Calculations on Al2O9SbSr3 in P-3m1, No. 164 with r²SCAN yield a V/N of 11.5 A^3/atom. With r²SCAN, we obtain for K2Tl3NpO6 in C2/m a b-axis hole effective mass of 0.83 m0, a hole effective mass at 14° from the normal to the ab plane of 1.1 m0 and an effective mass of holes at 14° to the a-axis of 1.7 m0. With r²SCAN+rVV10 shifted to the HSE06 gap, we obtain for C22H38N2O6S2 in P-1, No. 2 a n (λ = 589 nm, E at 33° to b) of 1.57, a refractive index at 589 nm for light polarized at 34° to a of 1.76 and a refractive index at 589 nm for light polarized at 56° to a of 1.81. With r²SCAN, we obtain for Al2GaRh in Cmcm, No. 63 an interband ε2 averaged over 800–2500 nm of 25. With r²SCAN, we obtain for La2MnPd3Sn4 in P-4m2 a formation energy per atom of -0.78 eV/atom. With r²SCAN, we obtain for MgNb2O9Ra3 in P-3m1, No. 164 a mh* (ab plane) of 2.4 m0 and a hole effective mass along c of 2.7 m0. With r²SCAN, we obtain for LuO3Sc in P63cm, No. 185 a V/N of 12.9 A^3/atom. With r²SCAN+rVV10, we obtain for C12H8CdN2O3S2 in P-1, No. 2 a K0 of 21 GPa. Calculations on CrPO4·H2O in C2/c with r²SCAN+U yield a width of the fully spin-polarized energy window below the VBM of 0.95 eV and a conduction band edge splitting ΔEc between spin channels of 1.04 eV. With r²SCAN, we obtain for Ca3GaPd8 in R3m, No. 160 a g(EF) of 0.40 per eV per atom. With r²SCAN, we obtain for ClH2O2Sm in Pnma, No. 62 a hole effective mass along c of 0.99 m0, a b-axis hole effective mass of 3.2 m0 and a hole effective mass along the a axis of 3.7 m0. With r²SCAN, we obtain for Ni5InTe in P4/mmm a Ni 3d electron count per atom (filled states) of 8.9, a centre of gravity of the occupied Ni 3d states with respect to the Fermi energy of -1.89 eV, an In 5s electron count per atom (filled states) of 1.3, a centre of gravity of the occupied In 5s states with respect to the Fermi energy of -7.10 eV, an In 5p electron count per atom (filled states) of 2.6 and a centre of gravity of the occupied In 5p states with respect to the Fermi energy of -4.05 eV. With r²SCAN, we obtain for BaGe4Sr2 in Immm, No. 71 a principal component of the electric field gradient at the barium site of 3.75 ×10²¹ V/m², an asymmetry parameter of the electric field gradient at Ba of 0.80, an abs(CQ) for Ba of 21.4 MHz, a highest nuclear quadrupole resonance frequency of barium of 11.8 MHz, a principal component of the electric field gradient at the strontium site of 1.61 ×10²¹ V/m² and an asymmetry parameter of the electric field gradient at Sr of 0.18. With r²SCAN, we obtain for Ir3PtRh3 in R-3, No. 148 a Drude plasma frequency of 6.25 eV, an rms electron group velocity at EF of 4.39 ×10⁵ m/s, a figure of merit ρ0λ of 6.06 ×10⁻¹⁶ Ω m², a lowest plasma frequency ωp of 6.14 eV, a highest plasma frequency ωp in any direction of 6.46 eV and a ρ0λ along the best axis of 5.84 ×10⁻¹⁶ Ω m². Calculations on Ba2Ca3Sr7 in P2/m, No. 10 with r²SCAN yield a resistivity × MFP, worst axis of 146 ×10⁻¹⁶ Ω m² and a spin polarization of the current of 5 %. Calculations on BaCu3O12Rh4 in Im-3, No. 204 with r²SCAN yield a Curie point Tc of 161 K, a magnetic transition temperature from mean-field theory (MFT) of 209 K, a ΘCW of 195 K and a total magnon bandwidth W_mag of 290 meV.